hP12-WB2 (P63/mmc), Cr substituting for W, 1 in 16 by PET-OMat-S (machine-learned potential) -> substitutional energy -0.15 eV